At the HSE06 level, oxygen replacing nitrogen complexed with carbon replacing silicon (ON–CSi) in beta-silicon nitride (P6$_{3}$/m, No. 176) (charge -2, spin 1/2, on the N site with 3 Si at a mean 1.74 Å, about C1 symmetry, nucleus: C with 2 N at 1.45 to 1.46 Å and 1 Si at 1.95 Å, part of the defect and with the most spin) shows an A$_{iso}$(¹³C) of 177 MHz, a dipolar part of the ¹³C hyperfine interaction, (A∥ − A$_{iso}$)/2 of 76.9 MHz, an atomic spin population (Voronoi partitioning) of 0.699 electrons, a s-projected spin magnetization within the atom's PAW sphere of 0.038 electrons and a p contribution to the site's PAW-sphere spin magnetisation of 0.404 electrons. At the r2SCAN ΔSCF on r2SCAN+rVV10 geometries level, a surface Cu atom (bonded to 9 Cu, and to C of the adsorbate; 0.1 Å above the adsorbate-free surface's top heavy atom; Cu-Cu 2.52 to 2.56 Å, Cu-adsorbate C 1.84 Å) beside reacted Cr(CO)6 (split into C5CrO5 (on Cu) and CO (on Cu)) on adsorbate-free Cu(111) (at a coverage of 1.14/nm²) (remark: its lab check passed, but had no case like this; other products may be lower) shows an E$_{B}$(Cu 2p3/2) (E$_{F}$ = 0, calibrated to one experimental line) of 933.44 eV, a Cu 2p3/2 CLS relative to the substrate component of 0.64 eV, a Cu 2p3/2 initial-state shift vs. the substrate line of 0.99 eV and a Cu 2p3/2 XPS shift due to final-state effects, measured from the substrate's own peak of -0.35 eV. At the ωB97M-V//ωB97X-D3(BJ) level, the gas-phase dissociation InMeBr⁺ → InBr + CH3⁺ (remark: not checked against measurements) shows a dissociation energy D_0 of 3.56 eV. According to PBE0-D3(BJ), the gas-phase reaction PtF5 → PtF4 + F has a Pt-F bond distance to the departing ligand in the reactant complex of 1.855 Å, a total Mayer-Wiberg bond order to the leaving ligand of 0.60, a relaxed force constant of the dissociating bond of 479 N/m, a net Bader charge on the leaving group in the reactant of -0.49 e and a D$_{e}$ (frozen fragment geometries) of 320 kJ/mol.